{"formula": "NaNbSe4Ti", "sg": "Cm", "xc": "r2SCAN meta-GGA", "occupation n_3d per Ti atom": 2.7, "occupied Ti 3d band center relative to the Fermi level [eV]": -2.62, "occupation n_4d per Nb atom": 4.0, "occupation n_4p per Se atom": 4.6, "occupied Se 4p band center relative to the Fermi level [eV]": -3.28}
{"formula": "MnO6PaSc", "sg": "P312", "xc": "HSE06 hybrid DFT", "maximum absolute site-projected moment within Mn spheres [Bohr magnetons]": 2.64}
{"formula": "La2Ni3Ir", "sg": "R-3m", "xc": "r2SCAN meta-GGA", "magnitude of CQ(Ni) [MHz]": 11.4, "highest nuclear quadrupole resonance frequency of nickel [MHz]": 6.24}
{"formula": "C16H24Cl4N2Pd", "sg": "C2", "xc": "r2SCAN+rVV10", "formation enthalpy [eV atom⁻¹]": -0.23}
{"formula": "Cu2Fe3O24P6V", "sg": "P1", "xc": "r2SCAN+U", "effective electron mass along a direction 15° from [010] [m_0]": 7.7, "CB effective mass me* at 20° from the a* direction [m_0]": 26}
{"formula": "CdCs2Se4Si", "sg": "Fddd", "xc": "r2SCAN+rVV10", "dNN(Si–Se) [Å]": 2.29, "dNN(Cd–Se) [Å]": 2.63, "dNN(Cs–Se) [Å]": 3.65}
{"formula": "C14H8S4", "sg": "Cc", "xc": "r2SCAN+SOC", "valence-band spin splitting [meV]": 1, "magnitude of the conduction-band spin splitting [meV]": 2}
{"formula": "C13H6CrO5", "sg": "P-1", "xc": "r2SCAN+rVV10", "calculated min. direct gap [eV]": 1.24}
{"formula": "AuBaO2", "sg": "C2/m", "xc": "r2SCAN meta-GGA", "calculated dE_g^dir/d ln V [eV]": -0.98, "bulk modulus under hydrostatic loading [GPa]": 81.1}
{"formula": "AsSb2SeSr6", "sg": "P2_1/c", "xc": "r2SCAN+rVV10", "N_4d(EF) of Sr in states/(eV·Sr atom)": 0.24, "N_5s(EF) of Sb in states/(eV·Sb atom)": 0.008, "N_5p(EF) of Sb in states/(eV·Sb atom)": 0.064, "N_4s(EF) of As in states/(eV·As atom)": 0.005, "N_4p(EF) of As in states/(eV·As atom)": 0.029, "N_4p(EF) of Se in states/(eV·Se atom)": 0.016}
{"formula": "V", "sg": "Pmma", "xc": "r2SCAN meta-GGA", "remark": "elastically unstable", "elastic tensor component C44 [GPa]": 52.9, "elastic tensor component C55 [GPa]": -42.2, "elastic tensor component C66 [GPa]": 46.8}
{"formula": "Zn(VO)2(PO4)2", "sg": "Fdd2", "xc": "r2SCAN+U", "average spin moment per V atom including induced moments [Bohr magnetons]": 1}
{"formula": "Mg6RhBi2", "sg": "P-62m", "xc": "r2SCAN meta-GGA", "formation enthalpy [eV atom⁻¹]": -0.29}
{"formula": "MgV2(PO4)2", "sg": "C2/c", "xc": "r2SCAN+U", "formation enthalpy [eV atom⁻¹]": -2.56}
{"formula": "Am2NbO7Sc", "sg": "Imma", "xc": "HSE06 hybrid DFT", "calculated energy gap [eV]": 2.51}
{"formula": "AgHfO5V", "sg": "C2/c", "xc": "r2SCAN meta-GGA", "electron band mass [m_0]": 1.60}
{"formula": "AuBaGaMg2", "sg": "I4mm", "xc": "r2SCAN meta-GGA", "elastic tensor component C11 [GPa]": 74.1, "elastic tensor component C12 [GPa]": 23.4, "elastic tensor component C13 [GPa]": 40.9, "elastic tensor component C33 [GPa]": 53.8, "elastic tensor component C44 [GPa]": 19.8, "elastic tensor component C66 [GPa]": 9.3}
{"formula": "O6Pb3Rb2", "sg": "C2/m", "xc": "r2SCAN meta-GGA", "occupation n_2p per O atom": 5.0, "occupied O 2p band center relative to the valence band maximum [eV]": -2.48}
{"formula": "Fr2NiSe2", "sg": "Immm", "xc": "r2SCAN+rVV10", "electron band mass [m_0]": 1.60}
{"formula": "SrSnTa2O7", "sg": "I-4m2", "xc": "r2SCAN meta-GGA", "electron band mass [m_0]": 0.46}
{"formula": "BaGd2O5Zn", "sg": "Pnma", "xc": "r2SCAN meta-GGA", "E(VB) − E(VB−1) in the spin channel of the valence-band maximum [eV]": 0.00}
{"formula": "Cm2SCl4", "sg": "C2/c", "xc": "r2SCAN meta-GGA", "mean Bader volume per curium atom [Å^3]": 18.9, "average Bader volume of S [Å^3]": 25.7, "average Bader volume of Cl [Å^3]": 27.3}
{"formula": "AgSb6Te10", "sg": "R-3m", "xc": "r2SCAN+rVV10", "Fermi-level density of states g(EF) in the presence of SOC [per eV per atom]": 0.28}
{"formula": "CoGa5Hf", "sg": "P4/mmm", "xc": "r2SCAN meta-GGA", "DOS(EF) [per eV per atom]": 0.32}
{"formula": "Br5CoKPb", "sg": "C2/c", "xc": "r2SCAN+U+rVV10", "net magnetic moment μ [Bohr magnetons per atom]": 0.00}
{"formula": "AgPt3O6", "sg": "Cmmm", "xc": "r2SCAN meta-GGA", "shear modulus μ [GPa]": 68.5, "Young modulus [GPa]": 186, "Poisson's coefficient ν": 0.36, "mass per unit volume [g/cm^3]": 11.2, "bulk modulus under hydrostatic loading [GPa]": 213, "universal anisotropy index (5G_V/GR + KV/KR − 6)": 1.2}
{"formula": "BaCu4P10", "sg": "R3m", "xc": "r2SCAN meta-GGA", "effective mass of conduction electrons within the a–b plane [m_0]": 0.23, "effective electron mass in the c direction [m_0]": 0.21}
{"formula": "AgHgS", "sg": "C2/m", "xc": "r2SCAN+rVV10", "volume per atom [A^3/atom]": 23.0}
{"formula": "Al2Ca3Sb4", "sg": "Pnnm", "xc": "r2SCAN+rVV10", "K/μ": 1.60, "longitudinal sound velocity [km s⁻¹]": 4.36, "transverse wave speed cT [km s⁻¹]": 2.55, "average sound velocity [km s⁻¹]": 2.82, "Debye characteristic temperature [K]": 274, "lower limit of lattice thermal conductivity [W/(m·K)]": 0.56}
{"formula": "Ca2Ni2Ge3", "sg": "Cmcm", "xc": "r2SCAN meta-GGA", "occupation n_3d per Ni atom": 8.9, "occupied Ni 3d band center relative to the Fermi level [eV]": -1.62, "occupation n_4s per Ge atom": 1.5, "occupied Ge 4s band center relative to the Fermi level [eV]": -8.69, "occupation n_4p per Ge atom": 3.4, "occupied Ge 4p band center relative to the Fermi level [eV]": -2.79}
{"formula": "Na2Np2S6U", "sg": "C2/m", "xc": "r2SCAN+rVV10", "calculated energy gap [eV]": 0.20}
{"formula": "Pd4AuIn3", "sg": "P4/mmm", "xc": "r2SCAN meta-GGA", "formation enthalpy [eV atom⁻¹]": -0.51}